First-principles data

CoGa2Ni12Sb (space group P4/mmm, tetragonal), H interstitial by DFT (r2SCAN) => H–host binding energy for a single guest atom 0.25 eV, ΔV on adding one H atom 1.8 Å³, net spin moment change of the simulation cell after inserting one hydrogen atom 0.65 μB, loss of net moment upon insertion of a single hydrogen atom -0.65 μB
Co21Cu6Al25Ge2 (space group Pmmm) by DFT (r2SCAN) => calculated E_g 0.00 eV
C3N4O2Si7 (space group Cmc2_1, orthorhombic) by DFT (r2SCAN) => atomic volume 10.8 A^3/atom
AgBCuGaS4 (space group Pc, monoclinic) by hybrid DFT (HSE06) => calculated E_g 2.96 eV
BiAsO3 (space group P21/c) by r2SCAN+D4 => D_calc 6.55 g/cm3, E_compound − E_competing phases 94 meV/atom
Sc23SnSe24S24 (space group P1) by TASK => calculated E_g 0.49 eV
PdPt2Si (space group Cmcm, orthorhombic) by DFT (r2SCAN) => modulus of elasticity in shear 68 GPa, E 185 GPa
BiMn2O6Tl (space group R3, rhombohedral) by r2SCAN+rVV10 => magnetization M 0.00 Bohr magnetons per atom
F5InMg (space group C2/c, monoclinic) by DFT (r2SCAN) => modulus of elasticity in shear 42 GPa, E 109 GPa
BrP7Sr2 (space group P2_13, cubic) by hybrid DFT (HSE06) => calculated direct gap E_g^dir 2.86 eV
LaMnTi2O6 (space group P42/nmc), (100) surface by DFT (r2SCAN) => surface energy per unit area 1.31 J/m²
BOYS (space group R-3, rhombohedral) by hybrid DFT (HSE06) => magnetization M 0.00 Bohr magnetons per atom
SbSn4Te2 (space group R3m, rhombohedral) by DFT (r2SCAN) => D_calc 5.93 g/cm3, E_compound − E_competing phases 28 meV/atom, atomization energy per atom 3.00 eV per atom, density of states at the Fermi level 0.08 per eV per atom
AgCuPd2 (space group P4/mmm, tetragonal) by r2SCAN+rVV10 => E_form -0.08 eV per atom
(001)-oriented Cr3FeN2 surface (space group P4/nmm, tetragonal) by RPBE => E_ad of H using RPBE 0.20 eV, *OH adsorption energy ΔE from RPBE -0.24 eV, RPBE ΔΔE_ads (H − OH) 0.44 eV
zinc gallium sulfide (space group Fd-3m, cubic) by r2SCAN+U, scaled to measurement => Mn²⁺ luminescence energy from r2SCAN+U 2.05 eV
Ba5Fe5O48S12Tl2 (space group P-1, triclinic) by r2SCAN+U => atomic volume 13.9 A^3/atom
Pt3Sn2 (space group Cmcm, orthorhombic) by DFT (r2SCAN) => E_form -0.50 eV per atom
S2SnTa (space group P6_3/mmc, hexagonal) by r2SCAN+rVV10 => modulus of elasticity in shear 33 GPa, E 89 GPa
CmSb12As11Te36 (space group Cm, monoclinic) by r2SCAN+rVV10 => D_calc 6.24 g/cm3, E_compound − E_competing phases 28 meV/atom, atomization energy per atom 2.80 eV per atom
RuTe2Zr6 (space group P-62m, hexagonal) by DFT (r2SCAN) => modulus of elasticity in shear 62 GPa, E 159 GPa
Cd5Cu2InS8 (space group P2, monoclinic) by DFT (r2SCAN) => calculated E_g 0.00 eV
(010)-oriented Ga5Ho3 surface (space group Cmcm, orthorhombic) by DFT (r2SCAN) => surface energy per unit area 1.27 J/m²
HfLi2Rb2Te4 (space group C222, orthorhombic) by r2SCAN+rVV10 => modulus of elasticity in shear 9 GPa, E 23 GPa